Formula & Case & Functional & IAO net charge q(Rh) [e] & Mean IAO fragment charge per aquo ligand [e] & IAO fragment charge of the hydroxido ligand [e] & IAO charge on the most positive H [e] \\
\hline
[Rh(OH)(H$_{2}$O)$_{5}$]2+ (solvent: water) & octahedral, S = 0 & ωB97M-V/SMD//B3LYP-D4 with no outer waters & 1.41 & 0.22 & -0.52 & 0.452 \\